With r²SCAN+rVV10, we obtain for the reaction O-SiHCl2* + H2O2 → O-SiHCl(OOH)* + HCl (co-reactant's ligand exchange; following O-H* + SiHCl3 → O-SiHCl2* + HCl; the grafted Si is bonded to one O of the surface) on α-cristobalite SiO2(101) with 4.9 single silanols per nm² (1.63 nm² cell) (remark: charges from the smooth valence density) a Bader charge of the reacting Si atom at the transition state of 2.95 e and a Bader charge of the reacting Cl atom at the transition state of -0.71 e.